{"compound": "ZnSc2SnO6", "space_group": "#146", "method": "PBEsol", "volume [Å³ per atom]": 11.6}
{"compound": "TiW", "space_group": "P42/mmc", "method": "EAM (force field)", "energy relative to the Fd-3m order [meV/atom]": -25.42}
{"compound": "Ti2N2S", "space_group": "Cmc21", "system": "+2% uniaxial strain along [001]", "method": "r2SCAN", "energy relative to the unstrained cell [meV/atom]": 1.971, "uniaxial stress, positive in tension [GPa]": 1.803}
{"compound": "ordered InP0.5Sb0.5", "space_group": "#156", "method": "PBEsol", "volume [Å³ per atom]": 29.8}
{"compound": "ScMn2", "space_group": "#227", "method": "MACE-MPA-0 (machine-learned potential)", "remark": "without LO-TO splitting", "highest zone-center phonon frequency [cm⁻¹]": 268}
{"compound": "AgF", "system": "sheet", "method": "MACE-MPA-0 (machine-learned potential)", "mean in-plane Young's modulus of the sheet [N/m]": 7.500}
{"compound": "TaNi2Al2Ge", "space_group": "#139", "method": "PET-OMat-S (machine-learned potential)", "volume [Å³ per atom]": 13.6}
{"compound": "Cu2CoAl2", "space_group": "I4/mmm", "method": "PET-OMat-S (machine-learned potential)", "lowest optical phonon at the zone centre (negative if imaginary) [cm⁻¹]": 139.5}
{"compound": "As2Se3", "space_group": "C2/m", "system": "+1% uniaxial strain along [010]", "method": "r2SCAN+D3(BJ)", "energy relative to the unstrained cell [meV/atom]": 0.671, "uniaxial stress, positive in tension [GPa]": 0.910}
{"compound": "Cs2Pb2STe2", "space_group": "C2/m", "method": "PBEsol", "computed smallest direct gap [eV]": 1.247}
{"compound": "orthorhombic tin(II) selenide", "space_group": "#62", "method": "r2SCANh", "computed smallest direct gap [eV]": 1.557, "experiment": "smallest direct gap = 1.3 eV"}
{"compound": "Ba2NiP2", "space_group": "#139", "system": "at 2 GPa", "method": "r2SCAN", "spin polarisation near the Fermi level [%]": -63.58, "largest spin moment on one atom [μB]": 0.969}
{"compound": "Nb3B2", "space_group": "#127", "method": "PBEsol", "volume [Å³ per atom]": 12.4}
{"compound": "CaEuFe4Si4", "space_group": "#65", "system": "-3% biaxial strain in (010), no Poisson relaxation", "method": "PBEsol+SOC", "largest spin moment on one atom [μB]": 6.295, "largest orbital moment on one atom, in size [μB]": 0.522}
{"compound": "W3S2Te4", "space_group": "P3m1", "system": "at 4.5 GPa", "method": "rev-vdW-DF2", "volume [Å³ per atom]": 21.5}
{"compound": "LaLuO3 (lanthanum lutetium oxide)", "space_group": "#156", "system": "biaxial ε∥ = -1.6%, (11-20) plane", "method": "mBJ", "hole mass (harmonic mean over directions) [m_e]": 1.647}
{"compound": "CSi2", "space_group": "#156", "method": "PBEsol", "density [g/cm³]": 2.956, "mean distance to the nearest neighbour [Å]": 1.970, "lattice constant a [Å]": 3.076, "lattice constant c [Å]": 18.70, "mean distance from the C site to its 4 nearest neighbours [Å]": 1.855}
{"compound": "BaSrIrMg", "space_group": "#160", "system": "biaxial ε∥ = +1.2%, (0001) plane", "method": "vdW-DF2", "computed band gap [eV]": 0.00}
{"compound": "Sr2Au2CoO2Se2", "space_group": "#139", "method": "HSE06", "computed band gap [eV]": 0.00}
{"compound": "Zr7C3N4", "space_group": "#166", "method": "PBEsol", "volume [Å³ per atom]": 12.2}
{"compound": "PdFe2CoNi", "space_group": "#99", "method": "HSE06", "computed band gap [eV]": 0.00}
{"compound": "Sn4CSi3", "space_group": "#38", "method": "r2SCAN", "formation energy [eV per atom]": 0.40}
{"compound": "KBiN2", "space_group": "#227", "system": "lattice parameters set to KTaN2 values", "method": "HSE06", "computed band gap [eV]": 0.48}
{"compound": "Co5Pd3", "space_group": "#160", "system": "at 5 GPa", "method": "r2SCAN", "net magnetic moment [μB per atom]": 1.32}